Simulation summary

Task: estimate the optPBE-vdW result for Co substituting for Ni (Co_Ni) in Sr2NiCuSb2 (space group P-6m2) (1 in 4) (remark: doubtful).
Answer: N(E) within ~0.4 eV of EF 0.470 states/eV per atom